DFT results

Formula & Case & Functional & Remark & Result \\
\hline
F(ads) on the (Si,Ti)-terminated (210) face of TiSi & axes b < c < a, 1.0 F atoms/nm², most stable site & RPBE on rescaled rev-vdW-DF2 geometries & the same calculation in rev-vdW-DF2 missed its lab check on pure metals & binding energy of F with respect to gaseous HF less half a H$_2$ molecule, negative if exothermic -1.29 eV \\
one Ar atom on free-standing monolayer h-BN with a 16-atom hole (four rings, fused as in pyrene) whose 10 rim atoms each carry one H & the relaxed defect's two sides differ, and one is called the upper & rev-vdW-DF2 on r2SCAN+rVV10 geometries & r2SCAN+rVV10 missed its lab check on the few such cases measured & adsorption energy (in its physisorption well on the way in from above, negative if bound) -0.102 eV \\